Simulation summary

Formula, System, Method, Remark, Energy position of peak 5 of 5 in the O K-edge X-ray absorption near-edge structure [eV]
amorphous In-Ga-Zn-O (In:Ga:Zn = 2:3:1), "O atom (neighbours Zn at 1.91 Å (which has 4 O), In at 2.09 Å (5 O), In at 2.11 Å (5 O); 2.46 Å from the defect) at an O vacancy (charge 0; the missing O was bonded to 2 In and 1 Ga; nearest metals Ga at 1.5 Å, In at 1.7 Å, In at 2.5 Å, Ga at 2.8 Å and Zn at 3.1 Å), 1 eV broadening, energy scale calibrated to ZnO's measured peak", r2SCAN with a full core hole, such values missed their lab check; a learned potential made the glass, 547.2
a-InZnO (In:Zn = 2:1), "O atom (neighbours In at 2.10 Å (which has 3 O), In at 2.10 Å (5 O), In at 2.24 Å (6 O); 2.3 Å from the defect) at an O vacancy (charge 0; the missing O was bonded to 4 In; nearest metals In at 1.4 Å, In at 2.0 Å, In at 2.4 Å, In at 2.8 Å and Zn at 3.7 Å), 1 eV broadening, energy scale calibrated to ZnO's measured peak", LAK with a full core hole on r2SCAN geometries, such values missed their lab check; a learned potential made the glass, 547.3
a-GaZnO (Ga:Zn = 1:2), "O atom (neighbours Zn at 1.86 Å (which has 4 O), Zn at 1.88 Å (4 O), Zn at 1.91 Å (4 O)), defect-free, quenched sample 5, 1 eV broadening, energy scale calibrated to ZnO's measured peak", r2SCAN with a full core hole, such values missed their lab check; a learned potential made the glass, 546.5
a-GaZnO (Ga:Zn = 5:1), "O atom (neighbours Ga at 1.80 Å (which has 4 O), Ga at 1.83 Å (5 O), Zn at 2.07 Å (4 O)), defect-free, quenched sample 4, 1 eV broadening, energy scale calibrated to ZnO's measured peak", r2SCAN with half a core hole, such values missed their lab check; a learned potential made the glass, 546.7
amorphous In-Ga-Zn-O (In:Ga:Zn = 3:1:2), "O atom (neighbours Ga at 1.85 Å (which has 4 O), Zn at 2.00 Å (3 O), In at 2.05 Å (5 O), Zn at 2.42 Å (6 O); 2.78 Å from the defect) at an O vacancy (charge 0; the missing O was bonded to 1 In and 2 Zn; nearest metals Zn at 1.7 Å, Zn at 1.8 Å, In at 1.8 Å, In at 3.2 Å and Ga at 3.5 Å), 1 eV broadening, energy scale calibrated to ZnO's measured peak", LAK with a full core hole on r2SCAN geometries, such values missed their lab check; a learned potential made the glass, 545.1